First-principles data

formula & system & method & remark & core-level Si 2p binding-energy shift (relative to the same atom without the defect) [eV] & initial-state part of the Si 2p shift (relative to the same atom without the defect) [eV] & final-state (screening) part of the Si 2p shift (relative to the same atom without the defect) [eV] \\
\hline
SiO2 on polar 4H-SiC surfaces & Si atom (bonded to 1 O at 1.64 Å, 2 C at 1.90 to 1.98 Å and 1 Si at 2.40 Å; 1.9 Å from the defect's centre; 0.6 Å into the 4H-SiC from the interface at the Si face (0001) of 4H-SiC) at a C vacancy (charge -2; 1.3 Å into the 4H-SiC from the interface at the Si face (0001) of 4H-SiC) in a stack & PBEsol ΔSCF on HSE06 geometries & atoms' shifts narrowly missed their lab check; one small model of the interface; the frozen core made Si's shifts 12% too large in test molecules & -1.80 & -1.48 & -0.32 \\